Calculated properties

Calculations on Ag2CsI3 (P2_1) with r2SCAN+rVV10 yield a shear modulus of 7 GPa and a Young's modulus of 18 GPa.
With DFT (r2SCAN), we obtain for MnO5Re (P2_1/c) a shear modulus of 66 GPa and a Young's modulus of 161 GPa.
Calculations on zeta′-Ag2Ga with DFT (r2SCAN) yield a shear modulus of 28 GPa and a Young's modulus of 76 GPa.
With DFT (r2SCAN), we obtain for Ca6CoN6V (R3) a shear modulus of 56 GPa and a Young's modulus of 138 GPa.
With DFT (r2SCAN), we obtain for AlAuSr (P-6m2) a shear modulus of 19 GPa and a Young's modulus of 51 GPa.
With r2SCAN+rVV10, we obtain for BaYAgS3 (Cmcm) a shear modulus of 31 GPa and a Young's modulus of 80 GPa.
Calculations on Al9Gd4Lu2NO23Si (C2) with DFT (r2SCAN) yield a shear modulus of 112 GPa and a Young's modulus of 279 GPa.
With DFT (r2SCAN), we obtain for Ni8OSe15 (Cm) a shear modulus of 47 GPa and a Young's modulus of 117 GPa.
With DFT (r2SCAN), we obtain for Ni2SiZn3 (Fd-3m) a shear modulus of 69 GPa and a Young's modulus of 180 GPa.
Calculations on MoOsSi (Pnma) with DFT (r2SCAN) yield a shear modulus of 121 GPa and a Young's modulus of 314 GPa.
Calculations on Hf2Os10Sc5Ta3 (Immm) with DFT (r2SCAN) yield a shear modulus of 124 GPa and a Young's modulus of 317 GPa.
Calculations on Ge2LaTc4 (Cmmm) with DFT (r2SCAN) yield a shear modulus of 99 GPa and a Young's modulus of 243 GPa.
Calculations on Hf8N11Sc (Cm) with DFT (r2SCAN) yield a shear modulus of 107 GPa and a Young's modulus of 277 GPa.
With DFT (r2SCAN), we obtain for Au2N5Ti6 (R-3m) a shear modulus of 98 GPa and a Young's modulus of 256 GPa.
Calculations on AlGaSc2Te6 (Cm) with DFT (r2SCAN) yield a shear modulus of 21 GPa and a Young's modulus of 55 GPa.
Calculations on As8FeNi7VZr7 (Pm) with DFT (r2SCAN) yield a shear modulus of 72 GPa and a Young's modulus of 188 GPa.
Calculations on Au2CTi2 (P-3m1) with DFT (r2SCAN) yield a shear modulus of 54 GPa and a Young's modulus of 146 GPa.
Calculations on C3HfNb2 (Immm) with DFT (r2SCAN) yield a shear modulus of 211 GPa and a Young's modulus of 510 GPa.
With DFT (r2SCAN), we obtain for AlCoFe6Zr4 (P-3m1) a shear modulus of 78 GPa and a Young's modulus of 195 GPa.
Calculations on Bi4La4Mg3Mn (P-42m) with r2SCAN+rVV10 yield a shear modulus of 28 GPa and a Young's modulus of 71 GPa.
With DFT (r2SCAN), we obtain for N10V2W7 (Pmm2) a shear modulus of 211 GPa and a Young's modulus of 520 GPa.
With r2SCAN+rVV10, we obtain for Ac3GeNaTe3 (I4_132) a shear modulus of 25 GPa and a Young's modulus of 63 GPa.
Calculations on Co3NiSn6Te6 (P1) with DFT (r2SCAN) yield a shear modulus of 49 GPa and a Young's modulus of 121 GPa.
Calculations on SV (P2/c) with r2SCAN+rVV10 yield a shear modulus of 65 GPa and a Young's modulus of 160 GPa.